When Mo2Ti (I4/mmm) is calculated with anisotropic Eliashberg theory in PBEsol, the superconducting transition temperature from anisotropic Eliashberg theory is 0.0 K.